{"compound": "trigonal Cd3ZnSe2Te2", "space_group": "P3m1, trigonal", "system": "-1.5% uniaxial strain along [0001]", "method": "GGA-PBE", "strain energy [meV/atom]": 1.247, "uniaxial stress σ (positive in tension) [GPa]": -0.852}